Calculated properties

With r2SCAN meta-GGA, we obtain for a tungsten atom occupying a niobium lattice site (W_Nb) in Nb4BSi (space group P4/mcc, tetragonal) (on 1 of 16 sublattice sites) (remark: doubtful: the cells may differ in a second way, such as a distortion that only some of them made, so their differences needn't come from the stated change) a substitution energy of 0.43 eV. Calculations on ordered BeMg2Te0.5SeS1.5 (space group Cm, monoclinic) with HSE06 hybrid DFT yield a directionally averaged hole effective mass (harmonic mean) of 0.512 mₑ and an energy of mixing ΔE_mix (reference states: BeMg2Te2Se and BeMg2SeS2, both in space group Cm) of 58.48 meV per atom. With r²SCAN+SOC, we obtain for HfCu2Al (space group P6_3/mmc, hexagonal) (remark: doubtful: it includes the strain energy of another functional's geometry) a ΔEf of -0.36 eV atom⁻¹. Calculations on the (010) surface plane of CoPS (space group P2_1/c, monoclinic) (13.4 Å thick film) with DFT-LDA yield a WF of 5.01 eV. With DFT (PBEsol), we obtain for a (10-10) thin film of AuPd2InSn2 (ca. 12 Å thick, in the ordered crystal's own setting, outermost Sn sites occupied by Cu) a WF of 4.64 eV. Calculations on a neutral zirconium-site vacancy (V_Zr) in CsCuZrSe3 (space group Cmcm, orthorhombic) (pure-element reservoirs, 36-atom supercell) with DFT (PBEsol) yield a formation enthalpy of 6.36 eV. With r²SCAN+SOC, we obtain for a phosphorus atom occupying a sulfur lattice site (P_S) (next to 3 W) in a sheet of TaW2SnS8 (on 1 of 32 sublattice sites) (remark: doubtful: it includes the strain energy of another functional's geometry) a substitution energy of 1.59 eV. With HSE06 hybrid DFT, we obtain for a 2D form of PbGeI4 (space group C2/m, monoclinic) (3 monolayers) (remark: doubtful) a directionally averaged hole effective mass (harmonic mean) of 0.807 mₑ. Calculations on a titanium atom occupying a niobium lattice site (Ti_Nb) (site 2 of 2) in NbRh (space group Pmma, orthorhombic) (on 1 of 12 sublattice sites) with r2SCAN meta-GGA (remark: doubtful: the cells may differ in a second way, such as a distortion that only some of them made, so their differences needn't come from the stated change) yield a substitution energy of -0.69 eV. Calculations on a germanium atom occupying an aluminum lattice site (Ge_Al) (site 2 of 7) in Al7P3As4 (space group R3m, rhombohedral) (on 1 of 21 sublattice sites) with r2SCAN meta-GGA yield a lattice constant a of 3.961 Å, a c lattice constant of 67.82 Å, a ⟨d⟩ from the doped site to its 4 NNs of 2.476 Å and a volume change per atom of 0.408 %. With r²SCAN+D3(BJ)-ATM+SOC, we obtain for a platinum atom occupying a molybdenum lattice site (Pt_Mo) in TiMoSi (space group Pnma, orthorhombic) (on 1 of 8 sublattice sites) an electronic density of states near the Fermi level (within about 0.4 eV) of 0.551 states/eV per atom. Calculations on Zn3Cd2S4Se (space group P1) with DFT (PBEsol) yield an energy of mixing ΔE_mix (reference states: Cd5S4Se and Zn5S4Se, both in space group I-4) of 6.349 meV per atom and a directionally averaged hole effective mass (harmonic mean) of 0.298 mₑ.